MgZn2O3 (space group Imm2) was studied in r2SCAN, where its me* equals 0.27 mₑ. Within r2SCAN+D3(BJ)-ATM, AsPO5 (space group Cc) is found to have a me* of 0.67 mₑ. HgZn5Te6 (space group Cm, no. 8) (-1% isotropic strain within the (100) plane) was studied in LDA, where its me* equals 0.06 mₑ. Sc4Ga3N7 (space group C2/m, no. 12) was studied in PBEsol, where its me* equals 0.43 mₑ.